Calculated properties

Within LAK on r²SCAN geometries, a Ga atom (bonded to 5 O at 1.86 to 2.17 Å) in amorphous In-Ga oxide (In:Ga = 1:5) (defect-free, quenched sample 4) (remark: such values missed their lab check; a learned potential made the glass) is found to have a ⁷¹Ga quadrupolar coupling constant C_Q of 34.6 MHz.

A Ga atom (bonded to 5 O at 1.84 to 2.21 Å) in amorphous In-Ga oxide (In:Ga = 1:2) (defect-free, quenched sample 5) was studied in LAK on r²SCAN geometries (remark: such values missed their lab check; a learned potential made the glass), where its ⁷¹Ga quadrupolar coupling constant C_Q equals 16.9 MHz.

Within HSE06 on r²SCAN geometries, a Ga atom (bonded to 4 O; 2.77 Å from the defect) at an O vacancy with one H 2.1 Å away (charge -1; as H on metal; the missing O was bonded to 3 Ga; the metals nearest to the vacant site are Ga at 1.7 Å, In at 1.7 Å, Ga at 2.7 Å, Ga at 3.3 Å and Ga at 3.4 Å) in amorphous In-Ga oxide (In:Ga = 1:1) (remark: such values missed their lab check; a learned potential made the glass; metals trap two of the electrons, and in HSE06 such forms are almost never as stable as charge +1; includes a lasting rearrangement of the glass) is found to have a ⁷¹Ga quadrupolar coupling constant C_Q of 13.3 MHz.

A Ga atom (bonded to 4 O; 2.44 Å from the defect) at interstitial H (charge -1; as a hydroxyl; nearest metals Ga at 2.4 Å, Ga at 2.5 Å, Ga at 2.6 Å, Ga at 2.6 Å and Ga at 2.9 Å) in amorphous form of Ga2O3 was studied in LAK on r²SCAN geometries (remark: such values missed their lab check; a learned potential made the glass; metals trap two of the electrons; includes a lasting rearrangement of the glass), where its ⁷¹Ga quadrupolar coupling constant C_Q equals -16.8 MHz.

Within DFT (r2SCAN), a Ga atom (bonded to 4 O; 3.42 Å from the defect) at an O vacancy holding two H (charge +2; as one H on metal and a hydroxyl; the missing O was bonded to 2 Ga and 2 Zn; nearest metals Zn at 1.5 Å, Ga at 1.9 Å, Zn at 2.2 Å, Ga at 2.3 Å and Ga at 3.3 Å) in amorphous indium gallium zinc oxide with an atomic ratio of In:Ga:Zn = 1:3:2 (remark: such values missed their lab check; a learned potential made the glass) is found to have a ⁷¹Ga quadrupolar coupling constant C_Q of 14.4 MHz and an asymmetry parameter η of the electric field gradient tensor of 0.25.

A Ga atom (bonded to 4 O; 3.54 Å from the defect) at an O vacancy (charge +2; the missing O was bonded to 2 In and 1 Ga; nearest metals Ga at 2.1 Å, In at 2.5 Å, In at 2.7 Å, In at 3.1 Å and In at 3.2 Å) in amorphous In-Ga-O with In:Ga = 3:1 was studied in LAK on r²SCAN geometries (remark: such values missed their lab check; a learned potential made the glass), where its ⁷¹Ga quadrupolar coupling constant C_Q equals 24.5 MHz.

Within LAK on r²SCAN geometries, a Ga atom (bonded to 5 O; 2.55 Å from the defect) at interstitial H (charge +1; as a hydroxyl; nearest metals Zn at 2.5 Å, Ga at 2.5 Å, Ga at 2.6 Å, Zn at 2.6 Å and Ga at 2.7 Å) in amorphous indium gallium zinc oxide with an atomic ratio of In:Ga:Zn = 1:4:1 (remark: such values missed their lab check; a learned potential made the glass) is found to have a ⁷¹Ga quadrupolar coupling constant C_Q of -14.8 MHz.

A Ga atom (bonded to 4 O; 2.34 Å from the defect) at interstitial H (charge -1; as a hydroxyl; nearest metals Ga at 2.3 Å, Ga at 2.4 Å, Ga at 2.6 Å, Zn at 2.7 Å and Ga at 3.1 Å) in amorphous Ga-Zn-O with Ga:Zn = 5:1 was studied in HSE06 on r²SCAN geometries (remark: such values missed their lab check; a learned potential made the glass; metals trap two of the electrons), where its ⁷¹Ga quadrupolar coupling constant C_Q equals 17.6 MHz.